According to DD-PBE0 on HSE06 geometries, C on O's site in α-Al2O3 in R-3c (charge +1, spin 1/2, about C1 symmetry, nucleus: Al with 5 O at 1.85 to 2.00 Å and 1 C at 2.06 Å, 2.06 Å from the atom with the most spin) (remark: this charge is never the stable one; the isotropic part lacks core polarization) has an isotropic ²⁷Al hyperfine coupling a of 48.2 MHz and an axial ²⁷Al hyperfine coupling b (A∥ = a + 2b) of 7.63 MHz.